Calculated properties

Mo₄Pd₃Pt₅ (No. 5) | AM05 | computed bandgap 0.00 eV
W₂RuNi (No. 139) | r2SCAN meta-GGA | computed bandgap 0.00 eV
Ni₃InAl₂ (No. 123) | HSE06 hybrid DFT | computed bandgap 0.00 eV
YScZnIn (No. 216), (110) facet, film thickness 10.0 Å | HSE06 hybrid DFT | computed bandgap 0.00 eV
RuRh (No. 164) | r2SCAN meta-GGA | computed bandgap 0.00 eV
Zr4N (Cmce), (110) surface, 5.6 Å film | r2SCAN meta-GGA | computed bandgap 0.00 eV
InAl₄P₄Sb (No. 44) | DFT (PBEsol) | computed bandgap 0.15 eV
V₄Cr₅ (No. 139), (100) facet, film thickness 8.6 Å | HSE06 hybrid DFT | computed bandgap 0.00 eV
SnGe₃ (No. 122), (110) facet, film thickness: 10.4 Å, termination: H | HSE06 hybrid DFT | computed bandgap 1.18 eV
TaSiGe₂ (No. 115) | HSE12s | computed bandgap 0.00 eV
GeSiO4 (P21/c), (001) surface, 4.7 Å film | AM05 | computed bandgap 4.25 eV
Pt₂NiCu₃ (No. 12), (100) facet, film thickness 15.6 Å | HSE12s | computed bandgap 0.00 eV
VRh₅, (010) slab, about 11 Å thick, with ruthenium in place of the outermost rhodium | HSE06 hybrid DFT | computed bandgap 0.00 eV
Tl₂MnCl₂Br₄ (No. 139), (101) facet, film thickness 5.7 Å | HISS | computed bandgap 1.53 eV
La₂PtAs₂ (No. 194), (10-10) facet, film thickness 3.8 Å | HSE06 hybrid DFT | computed bandgap 0.50 eV
Ga₂Ge₂O₇ (No. 12), (010) facet, film thickness 4.3 Å | HSE12 | computed bandgap 4.30 eV
Au₃CuSn₃ (No. 148) | HSEsol | computed bandgap 0.00 eV
TaPt2 (I4/mmm), (001) surface, 4.2 Å film | HSEsol | computed bandgap 0.00 eV
Sc₄RhPd₂Ag (No. 166), (10-10) facet, film thickness 6.7 Å | HISS | computed bandgap 0.00 eV
Zr₂TiSnO₈ (No. 21) | DFT-LDA | computed bandgap 3.21 eV
LiScSi₂O₆ clinopyroxene (No. 15) | HSE06 hybrid DFT | computed bandgap 7.11 eV
Ca₂GaGeAs (No. 11), (010) facet, film thickness 4.1 Å | TM | computed bandgap 0.59 eV
W3Al8 (C2/m) | r2SCAN meta-GGA | computed bandgap 0.00 eV
CuAl₄ (No. 166), (10-11) facet, film thickness 7.3 Å | HSE06 hybrid DFT | computed bandgap 0.00 eV
In₂Al₆AsPSb₆ (No. 8) | HSE06 hybrid DFT | computed bandgap 0.80 eV
KSrCaBiO₅ (No. 44) | HSE06 hybrid DFT | computed bandgap 2.95 eV
Sr₂Sn₂Bi, (110) slab, around 9 Å in thickness, indices relative to the ordered structure's axes | HSE06 hybrid DFT | computed bandgap 0.00 eV
Th₂Pd₂In (No. 127), (100) facet, film thickness 3.9 Å | HSE03 | computed bandgap 0.00 eV
Tl₂ZnF₄ (No. 139), (100) facet, film thickness 10.3 Å | optB86b-vdW | computed bandgap 3.12 eV
CaAg2GaS4 (I-42m), (100) surface, 16.9 Å film | HISS | computed bandgap 0.00 eV
BeCdSnPbAs₄ (No. 82) | DFT (PBEsol) | computed bandgap 0.00 eV
Hf2SiGe (P4/mmm) | DFT (PBEsol) | computed bandgap 0.00 eV